BaSrPbV2O8 (R3m) was studied in r2SCAN (remark: doubtful: the cell and its end members may not have kept one structure), where its mixing energy relative to Ba2SrV2O8 and SrPb2V2O8 in the R-3m structure equals 0.243 meV atom⁻¹.